Computed values

With r²SCAN+rVV10 on rescaled rev-vdW-DF2 geometries, we obtain for the C adsorbate on a ferromagnetic Co(0001) slab (carbon coverage of 2.1 nm⁻², most stable position) (remark: the same calculation in rev-vdW-DF2 missed its lab check on pure metals) a chemisorption energy of C for μ_C = E(CH₄) − 2 E(H₂) (gas-phase references, negative if exothermic) of 2.52 eV.
With HSE06 on r²SCAN geometries, we obtain for a Ga atom (bonded to 4 O; 3.92 Å from the defect) at an O vacancy holding two H (charge 0; as two H on metals; the missing O was bonded to 2 In and 2 Ga; nearest metals Ga at 2.2 Å, Ga at 2.2 Å, In at 2.3 Å, In at 2.8 Å and In at 3.4 Å) in amorphous In-Ga oxide (In:Ga = 1:1) (remark: such values missed their lab check; a learned potential made the glass) a ⁷¹Ga quadrupolar coupling constant C_Q of 24.1 MHz.
With HSE06, we obtain for a missing oxygen atom near the interface of o-Hf₀.₅Zr₀.₅O₂(100) on a-Al₂O₃ (5.9 Å into orthorhombic Hf₀.₅Zr₀.₅O₂ from interface 1, site bonded to 1 Hf + 2 Zr) (remark: one site in one model; shallow levels aren't counted; the defect moves or rebonds away from this site) a thermodynamically stable charge state at E_F = E_VBM of orthorhombic Hf₀.₅Zr₀.₅O₂ of 2 e and a preferred charge state with E_F at the bottom of the conduction band of orthorhombic Hf₀.₅Zr₀.₅O₂ of -2 e.
Calculations on the F-S pair (F off-centre on a vacant Mo site and S on Mo's site) in Mo (space group Im-3m) (108-site supercell, 5.00 Å apart, on lattice sites 4.46 Å apart, sharing no host neighbours, F beside 5 Mo) with PBEsol on rescaled r²SCAN geometries (remark: the same calculation in r2SCAN missed its lab check on indium's pairs in Cu and Ag; may include binding to the vacancy beside F) yield a binding energy (positive for attraction) of -0.016 eV.
With r²SCAN+rVV10, we obtain for the reaction O-Al(iBu)2* → O-AlH(iBu)* + Me2C=CH2 (β-hydride elimination; following O-H* + Al(iBu)3 → O-Al(iBu)2* + isobutane; the grafted Al is bonded to one O and one OH of the surface) on α-cristobalite SiO2(101) with 4.9 single silanols per nm² (1.63 nm² cell) (remark: not checked against measurements; a higher saddle may lie on the way; the path ends above the lowest product, and the step's own rise may be far lower) an overall barrier for reaction and desorption, taken as the largest uphill energy difference from any earlier to any later state of 2.11 eV.
Calculations on an O atom (neighbours In at 2.01 Å (which has 6 O), In at 2.05 Å (6 O), In at 2.11 Å (6 O)) in In₂O₃ (amorphous) (defect-free, melt-quenched sample 7, broadened by 1 eV, energy scale aligned to the experimental peak of ZnO) with r²SCAN with half a core hole (remark: such values missed their lab check; a learned potential made the glass) yield an O K-edge onset energy (σ = 0.25 Mb) of 531.32 eV, a centroid energy of the O K-edge absorption spectrum between 528 and 548 eV of 538.58 eV, an O K-edge XAS peak position (1st of 2 peaks) of 533.9 eV and an E_peak (O K-edge XAS, 2nd of 2 peaks) of 539.6 eV.
With HSE06, we obtain for polar orthorhombic (Pca21) Hf0.5Zr0.5O2 with C on 1.56% of the anion sites and compensating vacancies on 1.56% of the O sites (stress-free, one quasi-random Hf16Zr16CO62 cell, single domain, axis 1 the long one and 3 along the polarization as counted from fluorite) (remark: not checked against measurements) a piezoelectric tensor component e33 of -0.96 C/m2, a piezoelectric tensor component e31 of -1.62 C/m2, a piezoelectric tensor component e32 of -1.31 C/m2, a piezoelectric tensor component e15 of -0.22 C/m2 and a piezoelectric tensor component e24 of 0.69 C/m2.
Calculations on vanadium (V, which isn't a vacancy) on Si's site next to a vacancy of C in 4H-SiC (space group P63mc) (in its lowest form at each charge) with HSE06 (remark: not checked against measurements) yield a ΔE^f (q = +1, E_F = E_v, hydrostatic, ΔV/V_0 = -1.5%) of 0 meV, a ΔE^f (q = +1, E_F = E_v, hydrostatic, ΔV/V_0 = +1.5%) of -13 meV, a formation enthalpy change of the defect in charge state +1 with -2% equibiaxial strain in the (001) plane, Fermi energy at the valence-band edge of 50 meV, a formation enthalpy change of the defect in charge state +1 with +2% equibiaxial strain in the (001) plane, Fermi energy at the valence-band edge of -51 meV, a change in defect formation energy at -1% strain under uniaxial stress along [100] for charge state +1, most favorable orientation, Fermi level at the VBM of 66 meV and a change in defect formation energy at +1% strain under uniaxial stress along [100] for charge state +1, most favorable orientation, Fermi level at the VBM of 12 meV.